According to r2SCAN meta-GGA, Cr3Si-type Mo$_{3}$Al has an a-axis lattice constant of 4.950 angstrom, a calculated density of 8.619 g cm⁻³, a nearest-neighbor distance averaged over all atoms of 2.548 angstrom, a shortest Al–neighbor distance in the first coordination shell of 2.767 angstrom and a maximum first-shell Al–neighbour separation r$_{max}$ of 2.767 angstrom. In experiments on Mo3Al (Pm-3n), a = 4.95 Å (A15) and the density is 8.2 g/cm³.
At the DFT-LDA level, a nanosheet of NiSBr (+6% uniaxial strain along a shortest lattice vector, other dimensions held) shows an E$_{vac}$ − E$_{F}$ of 5.59 eV.
At the MACE-MPA-0 (machine-learned potential) level, trigonal InGaNSb (space group P3m1) (+3% biaxial strain in the (0001) plane) shows a strain energy of 10.95 meV/atom and a mean in-plane stress σ$_{∥}$ (positive = tensile) of 2.567 GPa.
According to GGA-PBEsol, cubic Mg$_{4}$SnSiO$_{8}$ (space group F$\bar{4}$3m) has a Hill-averaged shear modulus G$_{H}$ of 80.11 GPa, a Young's modulus (Voigt–Reuss–Hill average) of 205.5 GPa, an elastic modulus C$_{11}$ of 241.1 GPa, an elastic modulus C$_{12}$ of 115.9 GPa and an elastic modulus C$_{44}$ of 94.48 GPa.
At the GGA-PBEsol level, a nanosheet of Hf$_{2}$SSe$_{2}$Te (+1.6% biaxial strain in its plane) (remark: doubtful) shows a DOS within ~0.2 eV of E$_{F}$ of 0.073 states/eV per atom.
According to TPSS, monoclinic ordered Sn$_{0.5}$Si$_{0.5}$S$_{2}$ (space group P2) (remark: doubtful) has a harmonic mean of the directional hole effective masses of 1.470 m_0.
According to GGA-PBE, cubic strontium tin oxide (space group Pm$\bar{3}$m) (on the lattice of SrTiO3) (remark: without LO-TO splitting) has a highest Γ-point phonon frequency of 844 1/cm.
At the DFT-LDA level, Pd3Cu (space group Cmmm) (on the lattice of Ni3Cu) (remark: doubtful) shows an average Fermi velocity of 4.687 10⁵ m/s.
According to PET-OMAD-S (machine-learned potential), monoclinic ordered Hf$_{0.25}$Ti$_{0.75}$O$_{2}$ (space group Cm) (-1% biaxial strain in the (100) plane) (remark: doubtful) has a volume per atom of 12.4 Å³ per atom.
According to PBE+D3(BJ), KSbSe2 (space group P2/c) (-4.5% biaxial strain in the (100) plane) has a calculated band-gap energy of 0.93 eV.
At the SevenNet-l3i5 (machine-learned potential) level, LuInGa2O6 (space group P-3m1) shows a Hill-averaged shear modulus G$_{H}$ of 73.17 GPa, a Young's modulus (Voigt–Reuss–Hill average) of 191.5 GPa, an elastic modulus C$_{11}$ of 250.1 GPa, an elastic modulus C$_{12}$ of 123.5 GPa, an elastic modulus C$_{13}$ of 127.8 GPa and an elastic modulus C$_{33}$ of 245.4 GPa.
According to MACE-MPA-0 (machine-learned potential), monoclinic Ag$_{2}$NiSn (space group Pm) has a volume per atom of 17.5 Å³ per atom.
According to GGA-PBEsol, rhombohedral Ru$_{2}$Nb$_{3}$N$_{5}$ (space group R$\bar{3}$m) has a DOS within ~0.2 eV of E$_{F}$ of 0.317 states/eV per atom.
According to SevenNet-l3i5+D3(BJ) (machine-learned potential), monoclinic ordered In$_{0.75}$Ga$_{0.25}$N (space group Cm) (+1.2% biaxial strain in the (100) plane) has a volume per atom of 14.9 Å³ per atom.
According to DFT-LDA, rhombohedral YScB$_{2}$O$_{6}$ (space group R$\bar{3}$) has a volume per atom of 10.5 Å³ per atom.
According to GGA-PBE, rhombohedral SrMgS$_{2}$ (space group R$\bar{3}$m) (remark: without LO-TO splitting) has a highest Γ-point phonon frequency of 271 1/cm.